Computed values

In2Al3BN6 (Cm, No. 8) by PET-MAD-S 1.6 (machine-learned potential) → energy of formation -0.79 eV per atom
Ti3Mo5N8 (Pmm2, No. 25), +1.5% [001] uniaxial strain by revPBE → calculated band gap 0.00 eV
EuSrSiS4 (P21/m, No. 11) by PBE+U → largest spin moment on one atom 6.730 μB
CaMg2PBi (P3m1), +3.6% biaxial strain in the (11-20) plane by GW (G₀W₀@LDA) → calculated band gap 0.52 eV
HfSnO4 (P21/c), +2% uniaxial strain along [001] by PBEsol → static permittivity 18.7
MgZr4O8 (R-3m, No. 166) by PBE → density of states within about 0.4 eV of the Fermi level 0.275 states/eV per atom
Sb3AsSe3 (R3m, No. 160), -2.4% [1-100] uniaxial strain by PBE+D3(BJ) → calculated band gap 0.66 eV
Mo, P = 3 GPa by PBEsol → lattice constant a 3.121 Å, density 10.48 g/cm³, mean distance to the nearest neighbour 2.703 Å, shortest distance from Mo to its first shell of neighbours 2.703 Å, longest distance from Mo to its first shell of neighbours 2.703 Å, change in volume -1.039 % [lab value: Mo (Im-3m) at ambient pressure: density = 10.1 g/cm³ (293 K); Mo (bcc, Im-3m) at ambient pressure: a = 3.141 Å (293 K)]
SiC (P63/mmc, No. 194), P = 4 GPa by rev-vdW-DF2 (remark: doubtful: the gap is so narrow that the bands may be crossed or inverted) → calculated smallest direct gap 0.479 eV [lab value: SiC (3C, F-43m) at ambient pressure: smallest direct gap = 5.8 eV (X5v-X1c critical point transition, assigned with band calculation, reflectivity)]
BaRu2Sb2S (P4/mmm, No. 123) by PBE → density of states within about 0.2 eV of the Fermi level 0.821 states/eV per atom, spin polarisation near the Fermi level -9.54 %, largest spin moment on one atom 0.610 μB
Cu2InAlO4 (P-3m1, No. 164) by LDA → mean electron mass 0.53 electron masses
Li2TiWO6 (R3, No. 146) by PBE → hole mass (harmonic mean over directions) 1.929 m_e